{"compound": "Fe3P4O16", "space_group": "P21/c", "method": "r2SCAN+U", "P–O nearest-neighbor distance [Å]": 1.52, "Fe–O nearest-neighbor distance [Å]": 1.87}